CdZn3Se3Te [R3m, rhombohedral] (on the lattice of MgZn3Se3Te) was studied in GW (G0W0 from r2SCAN), where its calculated band gap equals 1.79 eV.